First-principles data

[DFT (r2SCAN)] NbIrGe in Pnma: plasma frequency = 1.81 eV, rms Fermi velocity = 3.22 ×10⁵ m/s, resistivity times mean free path = 49.6 ×10⁻¹⁶ Ω m², lowest plasma frequency = 1.52 eV, highest plasma frequency = 1.99 eV, resistivity times mean free path along best axis = 41.9 ×10⁻¹⁶ Ω m²
[DFT (r2SCAN)] ScRu2Sn2 in Pmmn: plasma frequency = 3.74 eV, rms Fermi velocity = 4.25 ×10⁵ m/s, resistivity times mean free path = 15.8 ×10⁻¹⁶ Ω m², lowest plasma frequency = 2.82 eV, highest plasma frequency = 4.26 eV, resistivity times mean free path along best axis = 12.2 ×10⁻¹⁶ Ω m²
[DFT (r2SCAN)] V4CoIr4 in I4/mmm: plasma frequency = 3.73 eV, rms Fermi velocity = 3.10 ×10⁵ m/s, resistivity times mean free path = 12.3 ×10⁻¹⁶ Ω m², lowest plasma frequency = 3.08 eV, highest plasma frequency = 4.77 eV, resistivity times mean free path along best axis = 7.75 ×10⁻¹⁶ Ω m²
[r2SCAN+rVV10] Y8Ga3Te4S in R-3m: plasma frequency = 1.95 eV, rms Fermi velocity = 3.05 ×10⁵ m/s, resistivity times mean free path = 42.2 ×10⁻¹⁶ Ω m², lowest plasma frequency = 1.65 eV, highest plasma frequency = 2.09 eV, resistivity times mean free path along best axis = 36.0 ×10⁻¹⁶ Ω m²
[DFT (r2SCAN)] LaPd2PtP in P4/nmm: plasma frequency = 3.43 eV, rms Fermi velocity = 4.69 ×10⁵ m/s, resistivity times mean free path = 20.8 ×10⁻¹⁶ Ω m², lowest plasma frequency = 3.23 eV, highest plasma frequency = 3.80 eV, resistivity times mean free path along best axis = 18.6 ×10⁻¹⁶ Ω m²
[DFT (r2SCAN)] rhombohedral Ca2MgPd3 in R-3m: plasma frequency = 4.71 eV, rms Fermi velocity = 7.35 ×10⁵ m/s, resistivity times mean free path = 17.0 ×10⁻¹⁶ Ω m², lowest plasma frequency = 4.35 eV, highest plasma frequency = 5.36 eV, resistivity times mean free path along best axis = 13.8 ×10⁻¹⁶ Ω m²
[DFT (r2SCAN)] hexagonal Au2Zn in P6_3/mmc: plasma frequency = 8.43 eV, rms Fermi velocity = 13.0 ×10⁵ m/s, resistivity times mean free path = 9.17 ×10⁻¹⁶ Ω m², lowest plasma frequency = 7.92 eV, highest plasma frequency = 8.68 eV, resistivity times mean free path along best axis = 8.88 ×10⁻¹⁶ Ω m²
[DFT (r2SCAN)] Nb14IrGa in Cmmm: plasma frequency = 4.66 eV, rms Fermi velocity = 4.20 ×10⁵ m/s, resistivity times mean free path = 10.2 ×10⁻¹⁶ Ω m², lowest plasma frequency = 3.91 eV, highest plasma frequency = 5.69 eV, resistivity times mean free path along best axis = 7.01 ×10⁻¹⁶ Ω m²
[r2SCAN+U+rVV10] trigonal CsSrMn2Cl8 in P-3: plasma frequency = 0.35 eV, rms Fermi velocity = 0.45 ×10⁵ m/s, resistivity times mean free path = 189 ×10⁻¹⁶ Ω m², lowest plasma frequency = 0.35 eV, highest plasma frequency = 0.37 eV, resistivity times mean free path along best axis = 185 ×10⁻¹⁶ Ω m²
[DFT (r2SCAN)] orthorhombic Ca4ZnGa3 in Pmm2: plasma frequency = 3.60 eV, rms Fermi velocity = 5.08 ×10⁵ m/s, resistivity times mean free path = 21.2 ×10⁻¹⁶ Ω m², lowest plasma frequency = 1.62 eV, highest plasma frequency = 5.32 eV, resistivity times mean free path along best axis = 11.3 ×10⁻¹⁶ Ω m²
[DFT (r2SCAN)] Y2NiCu3Al4 in P-4m2: plasma frequency = 5.33 eV, rms Fermi velocity = 6.00 ×10⁵ m/s, resistivity times mean free path = 10.7 ×10⁻¹⁶ Ω m², lowest plasma frequency = 4.63 eV, highest plasma frequency = 5.65 eV, resistivity times mean free path along best axis = 9.29 ×10⁻¹⁶ Ω m²
[DFT (r2SCAN)] orthorhombic TaMnGa in Imma: plasma frequency = 1.97 eV, rms Fermi velocity = 2.69 ×10⁵ m/s, resistivity times mean free path = 36.9 ×10⁻¹⁶ Ω m², lowest plasma frequency = 1.58 eV, highest plasma frequency = 2.55 eV, resistivity times mean free path along best axis = 22.4 ×10⁻¹⁶ Ω m²